Task: estimate the DFT-r2SCAN result for ordered RbHg0.5Zn1.5F6 (space group P21/m, no. 11).
Answer: minimum Zn–F interatomic distance 1.89 angstrom, minimum Hg–F interatomic distance 2.15 angstrom and minimum Rb–F interatomic distance 2.72 angstrom

Task: estimate the DFT-r2SCAN result for IrK2Cs2O4 (space group C2/m, no. 12).
Answer: minimum Ir–O interatomic distance 1.92 angstrom, minimum K–O interatomic distance 2.63 angstrom and minimum Cs–O interatomic distance 3.00 angstrom

Q: What does r2SCAN+rVV10 give for C15H15N3S (space group P-1, no. 2)?
A: The minimum H–N interatomic distance is 1.02 angstrom, the minimum C–H interatomic distance is 1.08 angstrom, the minimum C–N interatomic distance is 1.29 angstrom, the shortest C–C distance is 1.39 angstrom and the minimum C–S interatomic distance is 1.68 angstrom.

Task: estimate the DFT-r2SCAN result for CrGeOS (space group Cm, no. 8).
Answer: minimum Ge–O interatomic distance 1.81 angstrom, minimum Cr–O interatomic distance 2.00 angstrom and minimum Ge–S interatomic distance 2.46 angstrom

Task: estimate the DFT-r2SCAN result for CuMgNaH4 (space group P21/m, no. 11).
Answer: minimum Cu–H interatomic distance 1.59 angstrom, minimum Mg–H interatomic distance 2.06 angstrom and minimum Na–H interatomic distance 2.39 angstrom

Task: estimate the DFT-r2SCAN result for Y2Pd4ZnSi3 (space group P-4m2).
Answer: minimum Pd–Si interatomic distance 2.35 angstrom, minimum Pd–Zn interatomic distance 2.48 angstrom and minimum Y–Pd interatomic distance 3.15 angstrom

Task: estimate the DFT-r2SCAN result for Sc4PdPt2 (space group R-3m).
Answer: minimum Sc–Pt interatomic distance 2.76 angstrom and minimum Sc–Pd interatomic distance 2.84 angstrom

Q: What does DFT-r2SCAN give for AgP3O8 (space group C2/m, no. 12)?
A: The minimum P–O interatomic distance is 1.47 angstrom and the minimum Ag–O interatomic distance is 2.21 angstrom.

Task: estimate the r2SCAN+rVV10 result for C16H14CdN6S4 (space group P-1, no. 2).
Answer: minimum N–H interatomic distance 1.03 angstrom, minimum C–H interatomic distance 1.08 angstrom, minimum C–N interatomic distance 1.17 angstrom, shortest C–C distance 1.38 angstrom, minimum C–S interatomic distance 1.61 angstrom and minimum Cd–N interatomic distance 2.29 angstrom

Task: estimate the DFT-r2SCAN result for Ga2Zn4Ba3 (space group C2/m, no. 12).
Answer: minimum Zn–Ga interatomic distance 2.56 angstrom and minimum Ba–Zn interatomic distance 3.34 angstrom

Task: estimate the r2SCAN+U result for Ba3Fe2MoO9 (space group P-3m1).
Answer: minimum Mo–O interatomic distance 1.93 angstrom, minimum Fe–O interatomic distance 1.94 angstrom and minimum Ba–O interatomic distance 2.84 angstrom

Task: estimate the DFT-r2SCAN result for ordered Hf1.5Zr1.5Sn (space group Pmmm, no. 47).
Answer: minimum Hf–Sn interatomic distance 3.13 angstrom, minimum Hf–Zr interatomic distance 3.13 angstrom and shortest Zr–Zr distance 3.13 angstrom

Q: What does DFT-r2SCAN give for AuRuNb2 (space group P4/mmm, no. 123)?
A: The minimum Nb–Ru interatomic distance is 2.72 angstrom and the shortest Au–Au distance is 2.91 angstrom.

Q: What does DFT-r2SCAN give for Co2LaSi (space group Cmcm, no. 63)?
A: The minimum Co–Si interatomic distance is 2.29 angstrom, the shortest Co–Co distance is 2.30 angstrom and the minimum La–Co interatomic distance is 3.08 angstrom.

Task: estimate the DFT-r2SCAN result for CuPt4Ni3 (space group Pmma, no. 51).
Answer: minimum Ni–Pt interatomic distance 2.58 angstrom and minimum Pt–Cu interatomic distance 2.62 angstrom

Q: What does DFT-r2SCAN give for AuHf4PN2 (space group P-6m2, no. 187)?
A: The minimum Hf–N interatomic distance is 2.25 angstrom, the minimum Hf–P interatomic distance is 2.60 angstrom and the minimum Hf–Au interatomic distance is 2.91 angstrom.

Task: estimate the r2SCAN+U+rVV10 result for WFr2OCl5 (space group I4mm, no. 107).
Answer: minimum W–O interatomic distance 1.70 angstrom, minimum W–Cl interatomic distance 2.41 angstrom and minimum Fr–Cl interatomic distance 3.60 angstrom

Q: What does DFT-r2SCAN give for AlCrSi (space group Cm, no. 8)?
A: The minimum Cr–Si interatomic distance is 2.47 angstrom and the minimum Cr–Al interatomic distance is 2.58 angstrom.

Task: estimate the DFT-r2SCAN result for palladous sulfate (PdSO4) (space group P42/m, no. 84).
Answer: minimum S–O interatomic distance 1.48 angstrom and minimum Pd–O interatomic distance 2.02 angstrom

Q: What does DFT-r2SCAN give for Cd2PuLaAs2O2 (space group P4mm, no. 99)?
A: The minimum Pu–O interatomic distance is 2.35 angstrom, the minimum La–O interatomic distance is 2.42 angstrom and the minimum Cd–As interatomic distance is 2.74 angstrom.

Q: What does DFT-r2SCAN give for PtRhNi (space group Cmcm, no. 63)?
A: The minimum Ni–Pt interatomic distance is 2.58 angstrom and the minimum Ni–Rh interatomic distance is 2.58 angstrom.

Q: What does r2SCAN+rVV10 give for ordered SnSe0.25S0.75 (space group Pmn21, no. 31)?
A: The minimum Sn–S interatomic distance is 2.57 angstrom and the minimum Sn–Se interatomic distance is 2.69 angstrom.

Task: estimate the r2SCAN+U result for Mo6BaO10 (space group Pnma, no. 62).
Answer: minimum Mo–O interatomic distance 1.93 angstrom and minimum Ba–O interatomic distance 2.74 angstrom

Q: What does r2SCAN+rVV10 give for C12H12MnN10O2 (space group P21/c, no. 14)?
A: The minimum O–H interatomic distance is 0.99 angstrom, the minimum C–H interatomic distance is 1.08 angstrom, the shortest N–N distance is 1.31 angstrom, the minimum C–N interatomic distance is 1.33 angstrom and the minimum Mn–O interatomic distance is 2.20 angstrom.

Q: What does DFT-r2SCAN give for RbAsBrF3 (space group P-1, no. 2)?
A: The minimum As–F interatomic distance is 1.76 angstrom, the minimum Rb–F interatomic distance is 2.90 angstrom and the minimum As–Br interatomic distance is 3.00 angstrom.

Task: estimate the DFT-r2SCAN result for Ga3Ag3Mg10 (space group P-62m, no. 189).
Answer: minimum Mg–Ga interatomic distance 2.77 angstrom, shortest Mg–Mg distance 2.79 angstrom and minimum Mg–Ag interatomic distance 2.80 angstrom

Q: What does DFT-r2SCAN give for melilite-type MgCa2Ge2O7?
A: The minimum Ge–O interatomic distance is 1.72 angstrom, the minimum Mg–O interatomic distance is 1.92 angstrom and the minimum Ca–O interatomic distance is 2.40 angstrom.

Q: What does r2SCAN+rVV10 give for C13H18BrNO (space group P21, no. 4)?
A: The minimum H–O interatomic distance is 0.99 angstrom, the minimum C–H interatomic distance is 1.08 angstrom, the shortest C–C distance is 1.38 angstrom, the minimum C–N interatomic distance is 1.47 angstrom and the minimum C–Br interatomic distance is 1.90 angstrom.

Task: estimate the DFT-r2SCAN result for CuRbH2 (space group Fddd, no. 70).
Answer: minimum Cu–H interatomic distance 1.70 angstrom and minimum Rb–H interatomic distance 3.10 angstrom

Task: estimate the DFT-r2SCAN result for Ba6SrMg (space group I4/mmm).
Answer: minimum Ba–Mg interatomic distance 4.03 angstrom, minimum Ba–Sr interatomic distance 4.03 angstrom and shortest Ba–Ba distance 4.46 angstrom

Q: What does r2SCAN+rVV10 give for OsCs6P4 (space group P63mc, no. 186)?
A: The minimum Os–P interatomic distance is 2.25 angstrom and the minimum Cs–P interatomic distance is 3.48 angstrom.

Q: What does DFT-r2SCAN give for Zn2Ag5Sr2 (space group P4/mmm, no. 123)?
A: The shortest Zn–Zn distance is 2.54 angstrom, the minimum Ag–Zn interatomic distance is 2.63 angstrom, the shortest Ag–Ag distance is 3.15 angstrom and the minimum Sr–Ag interatomic distance is 3.15 angstrom.